When perovskite SrHfO3 with 2 Y for Sr and 1 Sr vacancy in 8 formula units (lowest arrangement found, stress-free, space group Pm, pseudocubic axes a ≤ b ≤ c) is calculated with PBEsol on r2SCAN+rVV10 geometries (remark: not checked against measurements), the site-averaged aa component of the Hf Born effective charge tensor is 5.46 e, the ⟨Z*bb⟩ of Hf is 5.61 e, the mean hafnium Born dynamical charge along c is 5.69 e, the site-averaged aa component of the O Born effective charge tensor is -2.65 e, the ⟨Z*bb⟩ of O is -2.68 e and the mean oxygen Born dynamical charge along c is -2.74 e.